Simulation summary

compound	space group	case	theory	remark	result
PdZrWSe6	-	chlorine on the selenium site (ClSe) (site 4 of 6) in a sheet, 1-in-18 replacement	DFT (LDA)	doubtful	work function 5.58 eV
Ba2Sr2SeTe3	Cmmm, #65	-	DFT-PBEsol	-	enthalpy of formation -1.81 eV atom⁻¹
YbNiSb	F-43m	Co substituting for Ni, 1 in 8	optB88-vdW	4f moments left out	near-Fermi-level density of states (DOS, window half-width ≈ 0.4 eV) 0.955 states/eV per atom; spin polarization around the Fermi energy -7.73 %; total spin magnetic moment of the cell 2.02 μ_B; maximum site-projected spin moment 1.087 μ_B
aluminum nitride (AlN)	F-43m, #216	gold on the aluminum site (AuAl), 1-in-16 replacement	MS-B86bl	-	total spin magnetic moment of the cell 2 μ_B; maximum site-projected spin moment 0.463 μ_B
Sc4CSe3	Cmmm	-	v2-sregTM	-	near-Fermi-level density of states (DOS, window half-width ≈ 0.4 eV) 0.365 states/eV per atom
Hf5TiC6	P4/mmm, #123	zirconium on the hafnium site (ZrHf) (site 3 of 3), 1-in-20 replacement	r²SCAN+SOC	doubtful: it includes the strain energy of another functional's geometry	substitution energy E_sub 0.23 eV
CaPdNiAl5	Imm2	(100) surface, 9.8 Å film	MGGAC	-	work function 4.20 eV
MgAcReO6 (11-20) surface	P312, #149	t_film = 7.9 Å	HSEsol	doubtful: it includes the strain energy of another functional's geometry	γ_surf 0.96 J m-2
Mo3Cr	P4/mmm	-	HISS	-	theoretical electronic band gap 0.00 eV
Ti6In2N	P-3m1, #164	-	DFT-PBEsol	-	enthalpy of formation -0.64 eV atom⁻¹
DyRh2Si2	I4/mmm, #139	-	DFT-r2SCAN	-	enthalpy of formation -1.18 eV atom⁻¹
Nb2Co3Zn2	R-3m, #166	-	r²SCAN+rVV10	doubtful: it includes the strain energy of another functional's geometry	enthalpy of formation -0.07 eV atom⁻¹
GeSi3C	R-3m, #166	neutral silicon antisite on the carbon site (SiC), 40-atom host supercell	r²SCAN+SOC	-	near-Fermi-level density of states (DOS, window half-width ≈ 0.4 eV) 0.050 states/eV per atom
Cd7HgSe7Te	P3m1, #156	gold on the cadmium site (AuCd) (site 1 of 7), 1-in-21 replacement	DFT-PBEsol	-	substitution energy E_sub 1.94 eV
FeCo2Ga (110) surface	Fm-3m, #225	t_film = 8.0 Å	DFT-HSE06	-	near-Fermi-level density of states (DOS, window half-width ≈ 0.2 eV) 0.249 states/eV per atom; maximum site-projected spin moment 3.319 μ_B
MnFeS3	P21/m	(010) surface, 8.1 Å film	DFT-HSE06	-	net magnetization 1.08 μ_B/atom
MgZn3Se3Te	P3m1, #156	bismuth on the tellurium site (BiTe), 1-in-4 replacement	r²SCAN+D4	doubtful: the moment doesn't fit the electron count, so bands are partly filled on this k-mesh	total spin magnetic moment of the cell 0.556 μ_B; maximum site-projected spin moment 0.138 μ_B
SrCaHgAs2 (010) surface	Cmc2_1, #36	t_film = 17.0 Å	DFT-PBEsol	-	ionization energy 2.70 eV
Ca4MgAg	P4/mmm, #123	lithium on the silver site (LiAg), 1-in-4 replacement	r²SCAN+rVV10	-	substitution energy E_sub 0.56 eV
Hf2IrNi3Si4	P-4m2	-	DFT-r2SCAN	-	unit-cell parameter a 3.734 Å; unit-cell edge length c 9.859 Å
Cu2MnSiS4 (100) surface	I-42m, #121	t_film = 10.6 Å	WC	-	maximum site-projected spin moment 3.985 μ_B
Sr2GeTe4	Ama2	Sb substituting for Te (site 3 of 3), 1 in 16	DFT-r2SCAN	-	substitution energy E_sub 1.81 eV
CdAl4P4Se	R3m, #160	neutral phosphorus monovacancy (VP) (site 2 of 4), 40-atom simulation cell, with respect to the elemental phases	r²SCAN+D3(BJ)-ATM	doubtful: it includes the strain energy of another functional's geometry	formation energy 4.66 eV
La2CeSn3Bi6	C2/m	-	PBEsol+SOC	-	near-Fermi-level density of states (DOS, window half-width ≈ 0.4 eV) 1.004 states/eV per atom